At the r2SCAN+rVV10 level, LiClO4·H2O (space group P1) shows an E_f of -0.81 eV atom⁻¹. As measured, LiClO4(H2O)1 (phase not stated) has a formation enthalpy of -166.6 kcal/mol (298 K).
At the r2SCAN level, F6KMoNi (space group F-43m) shows an E_f of -2.59 eV atom⁻¹.
According to r2SCAN, Au2Mn6Sn (space group Cmcm) has an E_f of -0.19 eV atom⁻¹.
According to r2SCAN+U, TlFePdF6 (space group Pmmm) has an E_f of -2.07 eV atom⁻¹.
At the HSEsol level, Ga2GeSe6Sr (space group P1) shows an E_f of -0.90 eV atom⁻¹.
At the PBE level, CsGaCl4 (space group Ccce) shows an E_f of -1.58 eV atom⁻¹.
According to PBE, LiPuSb (space group P63/mmc) has an E_f of -0.66 eV atom⁻¹.
At the r2SCAN level, Pt2ScSi (space group Cmcm) shows an E_f of -1.21 eV atom⁻¹.
At the r2SCAN level, Au9Na11 (space group R-3m) shows an E_f of -0.31 eV atom⁻¹.
According to r2SCAN, AlNa3P2 (space group I-42d) has an E_f of -0.55 eV atom⁻¹.
According to r2SCAN+rVV10, F6GeLi2 (space group P-31m) has an E_f of -2.93 eV atom⁻¹.
At the r2SCAN level, LuMg2N4Ta (space group P2/c) shows an E_f of -1.48 eV atom⁻¹.